r2SCAN meta-GGA gives orthorhombic Li2Si2O5 (Ccc2, no. 37) (temperature: 300, carriers: electrons, doping: 19) a second-best-axis μ_n at room temperature computed with AMSET of 94 cm²/Vs, a fraction of electron scattering due to polar phonons in the pure crystal at room temperature of 74 %, a 1/τ_POP (electrons, pure crystal, 300 K) of 24.6 per ps, an electron mobility at n = 10¹⁹ cm⁻³ and 300 K (AMSET) of 43 cm²/Vs, an n-type electrical conductivity from AMSET at a carrier density of 10¹⁹ cm⁻³ and T = 300 K of 68 S/cm and a peak n-type thermoelectric power factor S²σ at room temperature along the most favorable axis, from AMSET of 3.3 μW/(cm K²).